Simulation summary

formula & space group & case & method & surface energy σ [J/m2] \\
\hline
strontium calcium copper oxide (Sr$_{4}$Ca$_{11}$CuO$_{16}$) & No. 139 & (110)-oriented surface & r²SCAN & 1.40 \\
Pd-In-Al compound Pd$_{5}$InAl$_{2}$ & No. 139 & (101)-oriented surface & r²SCAN & 1.53 \\